Calculated properties

* KAlBiH [P3m1]: r²SCAN bulk modulus 25 GPa
* Ni2LaGeSb [P4/nmm, no. 129]: r²SCAN density of states within about 0.2 eV of the Fermi level 0.468 states/eV per atom
* Y2PN2 [I4/mmm, no. 139]: GGA-PBEsol volume 16.5 Å³ per atom
* Ir3Co [I4/mmm, no. 139], on the lattice of CoPt3: GGA-PBEsol density of states within about 0.2 eV of the Fermi level 1.252 states/eV per atom, mean Fermi velocity 4.017 10⁵ m/s, spin polarisation near the Fermi level -3.91 %, largest spin moment on one atom 1.464 μB, orbital moment of the most magnetic element 0.024 μB